Formula; Symmetry; Case; Method; Remark; Distance from the Ar atom to its nearest neighbour, Al (charge +3) [Å]; Distance from the Ar atom to its nearest neighbour, Al (charge +2) [Å]
monoclinic Al7BN8; Cm, no. 8; Ar_i center, ordered alloy; DD-RSH-CAM; the guest may have taken a host atom's site; 2.39; 2.45